Simulation summary

* β-Ga2O3 (space group C2/m) doped with 6.3×10²⁰ cm⁻³ Ti substituting for 1.67% of the Ga, neutral dopant in a periodic supercell, site coordinated by 6 O, undoped r2SCAN lattice parameters, without SOC: r2SCAN (remark: not checked against measurements; dopant states pin the Fermi level, so the carrier count is an estimate) band velocity relative to the undoped band's (corrected for the array's band folding, conduction band, at the level that 0.5 electrons per dopant would reach) 0.98, spectral weight kept by the unfolded band (conduction band, at the level that 0.5 electrons per dopant would reach) 98 %, share of the band on Ti (conduction band, at the level that 0.5 electrons per dopant would reach) 0.9 %, share of the band on the replaced atom before doping (conduction band, at the level that 0.5 electrons per dopant would reach) 0.9 %